Simulation summary

formula  symmetry  method  calculated layer band gap [eV]
V2Se3  C2/m, No. 12  HSE06  0.66
WTe2  C2/m, No. 12  r²SCAN+rVV10  0.00
Zr2SeS3  Pmn21, No. 31  HSE06  1.60
YbSnBr4  P2/m, No. 10  HSE06  2.20